Calculated properties

| Formula | Symmetry | Method | Magnetization M [Bohr magnetons per atom] |
|---|---|---|---|
| Sn<sub>2</sub>RbCsO<sub>3</sub> | R-3m, #166 | r²SCAN+rVV10 | 0.00 |